{"compound": "hafnium oxide (HfO2)", "space_group": "Pca2_1", "system": "(110) surface, slab thickness = 3.6 Å", "method": "DFT-r2SCAN", "surface energy γ [J/m2]": 1.35}
{"compound": "(010)-oriented Cu2SiSe3 surface", "space_group": "Cc", "system": "slab thickness = 17.4 Å", "method": "DFT (LDA)", "remark": "doubtful: it includes the strain energy of another functional's geometry", "surface energy γ [J/m2]": 0.61}
{"compound": "SrScPt2Zn", "space_group": "I-4m2", "system": "(100) surface, 8.3 Å film", "method": "DFT-HSE06", "remark": "doubtful: it includes the strain energy of another functional's geometry", "surface energy γ [J/m2]": 1.04}
{"compound": "zirconium chromium nitride (Zr2CrN3)", "space_group": "Immm", "system": "(010) surface, slab thickness = 9.0 Å", "method": "DFT-r2SCAN", "surface energy γ [J/m2]": 1.29}
{"compound": "nickel germanide (NiGe)", "space_group": "P4/nmm", "system": "(001) surface, slab thickness = 19.2 Å", "method": "DFT-HSE06", "remark": "doubtful: it includes the strain energy of another functional's geometry", "surface energy γ [J/m2]": 1.53}
{"compound": "KHgS", "space_group": "C2/m", "system": "(001) surface, 7.1 Å film", "method": "r²SCAN+rVV10", "remark": "doubtful: it includes the strain energy of another functional's geometry", "surface energy γ [J/m2]": 0.27}
{"compound": "MgNi2P2", "space_group": "I4/mmm", "system": "(100) surface, 5.7 Å film", "method": "DFT-HSE06", "remark": "doubtful: it includes the strain energy of another functional's geometry", "surface energy γ [J/m2]": 1.12}
{"compound": "(100)-oriented Sc5AsTe5 surface", "space_group": "C2/m", "system": "slab thickness = 6.0 Å", "method": "DFT-PBEsol", "surface energy γ [J/m2]": 1.07}
{"compound": "Ni-Au-Sn compound NiAuSn2", "space_group": "Pmmn", "system": "(100) surface, slab thickness = 3.8 Å", "method": "DFT-r2SCAN", "surface energy γ [J/m2]": 0.75}
{"compound": "Ti-Mo-Cu compound Ti6MoCu", "space_group": "I4/mmm", "system": "(100) surface, slab thickness = 4.3 Å", "method": "DFT-HSE06", "remark": "doubtful: it includes the strain energy of another functional's geometry", "surface energy γ [J/m2]": 1.82}
{"compound": "cadmium sulfide (CdS)", "space_group": "R3m", "system": "(11-20) surface, slab thickness = 4.1 Å", "method": "DFT-r2SCAN", "surface energy γ [J/m2]": 0.39}
{"compound": "tantalum ruthenium nitride (Ta2RuN3)", "space_group": "P-62m", "system": "(10-10) surface, slab thickness = 13.3 Å", "method": "DFT-PBEsol", "surface energy γ [J/m2]": 3.30}
{"compound": "Ta-Nb-Mn compound Ta3Nb4Mn", "space_group": "P4/mmm", "system": "(110) surface, slab thickness = 11.3 Å", "method": "SevenNet-0 (machine-learned potential)", "surface energy γ [J/m2]": 2.34}
{"compound": "Ti-Al compound Ti8Al", "space_group": "I4/mmm", "system": "(001) surface, slab thickness = 7.9 Å", "method": "DFT-PBEsol", "surface energy γ [J/m2]": 1.93}
{"compound": "MnAuAg", "space_group": "I4mm", "system": "(110) surface, 11.8 Å film", "method": "PET-OMat-S (machine-learned potential)", "surface energy γ [J/m2]": 0.92}
{"compound": "HfZr2TiN4", "space_group": "P-6m2", "system": "(11-20) surface, 6.2 Å film", "method": "r²SCAN+SOC", "remark": "doubtful: it includes the strain energy of another functional's geometry", "surface energy γ [J/m2]": 2.48}
{"compound": "Ga6PAs5", "space_group": "Cm", "system": "(010) surface, 17.9 Å film", "method": "PBEsol+D3(BJ)", "remark": "doubtful: it includes the strain energy of another functional's geometry", "surface energy γ [J/m2]": 0.99}
{"compound": "Mg-Sc-Zr compound MgScZr2", "space_group": "P4mm", "system": "(110) surface, slab thickness = 8.9 Å", "method": "PET-MAD-S 1.6 (machine-learned potential)", "surface energy γ [J/m2]": 1.35}
{"compound": "Fe-Pt-Au compound FePt2Au", "space_group": "R-3m", "system": "(11-20) surface, slab thickness = 6.9 Å", "method": "DFT-HSE06", "remark": "doubtful: it includes the strain energy of another functional's geometry", "surface energy γ [J/m2]": 1.59}
{"compound": "BaYPt2", "space_group": "P4/mmm", "system": "(110) surface, 7.5 Å film", "method": "HSE12", "remark": "doubtful: it includes the strain energy of another functional's geometry", "surface energy γ [J/m2]": 0.71}
{"compound": "La-Rh-Ga compound La2Rh2Ga", "space_group": "Cmce", "system": "(110) surface, slab thickness = 10.1 Å", "method": "r²SCAN+SOC", "remark": "doubtful: it includes the strain energy of another functional's geometry", "surface energy γ [J/m2]": 1.13}
{"compound": "Sr-Au-Ag compound Sr2Au3Ag", "space_group": "Cm", "system": "(010) surface, slab thickness = 7.1 Å", "method": "DFT-PBEsol", "surface energy γ [J/m2]": 0.87}
{"compound": "V-Mo compound V5Mo2", "space_group": "C2/m", "system": "(100) surface, slab thickness = 4.5 Å", "method": "vdW-DF2", "remark": "doubtful: it includes the strain energy of another functional's geometry", "surface energy γ [J/m2]": 2.50}
{"compound": "Sc-Ga-Sn compound Sc2GaSn3", "space_group": "I4_1/amd", "system": "(101) surface, slab thickness = 8.2 Å", "method": "optPBE-vdW", "remark": "doubtful: it includes the strain energy of another functional's geometry", "surface energy γ [J/m2]": 1.05}
{"compound": "Mo-Cr compound Mo2Cr", "space_group": "P-3m1", "system": "(0001) surface, slab thickness = 10.6 Å", "method": "MACE-MPA-0 (machine-learned potential)", "surface energy γ [J/m2]": 3.08}
{"compound": "vanadium tungsten aluminum carbide (V3WAl2C2)", "space_group": "P3m1", "system": "(11-20) surface, slab thickness = 4.4 Å", "method": "SOGGA", "remark": "doubtful: it includes the strain energy of another functional's geometry", "surface energy γ [J/m2]": 3.11}
{"compound": "rubidium palladium fluoride (RbPdF6)", "space_group": "R-3m", "system": "(11-20) surface, slab thickness = 7.7 Å", "method": "DFT-PBEsol", "surface energy γ [J/m2]": 0.08}
{"compound": "Ir3Ni", "space_group": "Pmmm", "system": "(110) surface, 6.5 Å film", "method": "PET-OMat-S (machine-learned potential)", "surface energy γ [J/m2]": 2.15}
{"compound": "yttrium platinum phosphide (Y2Pt6P)", "space_group": "R-3m", "system": "(10-11) surface, slab thickness = 14.0 Å", "method": "DFT-PBEsol", "surface energy γ [J/m2]": 1.54}
{"compound": "Mg-Y-Sn compound MgYSn2", "space_group": "I4/mmm", "system": "(100) surface, slab thickness = 6.8 Å", "method": "MACE-MPA-0 (machine-learned potential)", "surface energy γ [J/m2]": 0.64}
{"compound": "(110)-oriented cubic BAs surface", "space_group": "F-43m", "system": "slab thickness = 16.9 Å", "method": "DFT (LDA)", "remark": "doubtful: it includes the strain energy of another functional's geometry", "surface energy γ [J/m2]": 1.85}
{"compound": "La2Pd6P", "space_group": "R-3m", "system": "(0001) surface, 5.7 Å film", "method": "DFT-PBEsol", "surface energy γ [J/m2]": 1.13}